Computed values

According to r2SCAN on HSE06 geometries, Tc_In in cubic diindium trioxide (charge +3, spin 1/2, on the In site with 6 O at a mean 2.19 Å, about C2 symmetry, nucleus: In with 5 O at 2.08 to 2.20 Å, 3.48 Å from the atom with the most spin, mean of 2 alike) (remark: the isotropic part lacks core polarization) has an isotropic ¹¹⁵In hyperfine coupling a of 27.5 MHz and an axial ¹¹⁵In hyperfine coupling b (A∥ = a + 2b) of 0.72 MHz.